Computed values

Task: estimate the HSE06 hybrid DFT result for a (11-20) slab of CsAcS2 (R-3m, no. 166) (film thickness 6.6 Å).
Answer: calculated minimum vertical band gap 2.611 eV

Q: What does v2-sregTM give for C15 NbCr2 (Fd-3m, no. 227)?
A: The near-Fermi-level density of states (DOS, window half-width ≈ 0.4 eV) is 1.096 states/eV per atom.

Q: What does r2SCAN+rVV10 give for a neutral Mn-on-Au antisite in MnAu2Ga (Fm-3m) (32-atom cell)?
A: The near-Fermi-level density of states (DOS, window half-width ≈ 0.4 eV) is 0.357 states/eV per atom, the spin polarization ratio near the Fermi energy is -24.88 %, the total spin moment ms of the cell is 37.81 Bohr magnetons and the maximum spin magnetic moment on a single atom is 4.231 Bohr magnetons.

Q: What does r2SCAN meta-GGA give for the (100) surface of Ca2Ir2Al3 (C2/m) (9.4 Å film)?
A: The near-Fermi-level density of states (DOS, window half-width ≈ 0.2 eV) is 0.558 states/eV per atom.

Q: What does HSE12s give for a (100) slab of LiCaBi (Pnma, no. 62) (film thickness 15.4 Å)?
A: The calculated band gap is 0.86 eV.

Task: estimate the r2SCAN meta-GGA result for a (110) slab of HgTl (Pm-3m, no. 221) (film thickness 10.6 Å) (remark: doubtful).
Answer: E_vac − EF 3.72 eV

Q: What does HISS give for the (100) surface of In6GaBi2 (C2/m) (9.2 Å film) (remark: doubtful: it includes the strain energy of another functional's geometry)?
A: The surface energy per unit area is 0.32 J/m^2.

Q: What does r2SCAN meta-GGA give for a neutral Si-on-Ga antisite in Ta5GaSi2 (I4/mcm) (32-atom cell)?
A: The average nearest-neighbor outward relaxation at the defect site is -0.024 Å and the largest host-atom relaxation distance is 0.032 Å.

Task: estimate the HSE12 result for a neutral Zr vacancy in Zr2S (P63/mmc) (24-atom cell).
Answer: near-Fermi-level density of states (DOS, window half-width ≈ 0.4 eV) 0.303 states/eV per atom

Q: What does HSE06 hybrid DFT give for a neutral Zn-on-Te antisite (next to 4 Zn) in HgZn3STe3 (P3m1) (32-atom cell, from the pure elements) (remark: doubtful: it includes the strain energy of another functional's geometry)?
A: The formation energy is 3.80 eV.

Q: What does r2SCAN meta-GGA give for substitutional scandium on the tungsten site in h-tungstia (P6/mmm, no. 191) (substitution level 1/6)?
A: The lattice parameter a is 7.476 Å, the unit-cell parameter c is 3.850 Å, the mean dopant–neighbour distance over the 6 closest atoms is 2.050 Å and the volume change per atom is 4.246 %.

Task: estimate the DFT-LDA result for a neutral silicon antisite on the indium site in a sheet of InSiS3 (cell size N_atoms = 30) (remark: doubtful: the moment doesn't fit the electron count, so bands are partly filled on this k-mesh).
Answer: calculated largest spacing between adjacent energy levels near the Fermi level 0.989 eV and calculated energy gap between occupied and unoccupied states 0.000 eV

Task: estimate the rev-vdW-DF2 result for In2ZrBr6 (R-3, no. 148).
Answer: atomic volume 32.2 Å³ per atom

Q: What does r2SCAN meta-GGA give for inverse Heusler Fe2CoGe?
A: The near-Fermi-level density of states (DOS, window half-width ≈ 0.4 eV) is 0.632 states/eV per atom, the spin polarization ratio near the Fermi energy is -35.60 % and the maximum spin magnetic moment on a single atom is 2.812 Bohr magnetons.

Task: estimate the r2SCAN meta-GGA result for the (100) surface of PtB (I4/mmm) (9.5 Å film).
Answer: E_vac − EF 5.19 eV

Q: What does r2SCAN meta-GGA give for NiPd4Ag3 (Fmmm, no. 69) (remark: doubtful: it includes the strain energy of another functional's geometry)?
A: The ΔE_mix vs. Fmmm Pd5Ag3 and Fmmm Ni5Ag3 is -5.137 meV atom⁻¹.

Q: What does r2SCAN meta-GGA give for substitutional lithium on the silicon site in Hf3Si2 (P4/mbm, no. 127) (substitution level 1/12)?
A: The lattice parameter a is 7.039 Å, the unit-cell parameter c is 3.621 Å, the mean dopant–neighbour distance over the 9 closest atoms is 2.770 Å and the volume change per atom is 0.313 %.

Q: What does HSE12 give for Ca2MgCu2 (P-3m1, no. 164)?
A: The near-Fermi-level density of states (DOS, window half-width ≈ 0.4 eV) is 0.540 states/eV per atom.

Task: estimate the PET-OMat-S (machine-learned potential) result for substitutional cadmium on the silicon site in B27 titanium monosilicide (substitution level 1/16).
Answer: energy of substitution 2.55 eV

Task: estimate the HSE06 hybrid DFT result for a neutral La-on-Ga antisite (5-fold site) in LaRhGa3 (I4mm) (25-atom cell).
Answer: near-Fermi-level density of states (DOS, window half-width ≈ 0.4 eV) 0.440 states/eV per atom

Task: estimate the DFT-LDA result for NbCo3NiAg (R3m, no. 160).
Answer: near-Fermi-level density of states (DOS, window half-width ≈ 0.4 eV) 1.135 states/eV per atom, spin polarization ratio near the Fermi energy -31.73 %, Hill-averaged shear modulus GH 107.8 GPa, Young's modulus E in the Hill approximation 280.9 GPa, maximum zone-centre phonon frequency ω_max of the modelled cell 406.8 cm^-1 and maximum spin magnetic moment on a single atom 0.609 Bohr magnetons

Task: estimate the r2SCAN meta-GGA result for a (101) slab of Hf4SnGe (P4/mcc, no. 124) (film thickness 4.2 Å).
Answer: ⟨dNN⟩ 2.822 Å, extent of the slab's atomic coordinates along the surface normal 2.864 Å and shortest interatomic contact 2.722 Å

Q: What does r2SCAN meta-GGA give for IrCo (R3m, no. 160) (remark: not the ground state)?
A: The near-Fermi-level density of states (DOS, window half-width ≈ 0.4 eV) is 1.049 states/eV per atom, the spin polarization ratio near the Fermi energy is -37.61 % and the maximum spin magnetic moment on a single atom is 2.109 Bohr magnetons.

Q: What does rev-vdW-DF2 give for a (100) slab of BeCd2SeTe2 (I-4m2, no. 119) (film thickness 6.4 Å)?
A: The electron affinity χ is 4.00 eV.